Compound	Symmetry	Theory	Hole effective mass mh* harmonically averaged over directions [m₀]
HgZn5S6	P3m1	PBEsol	0.500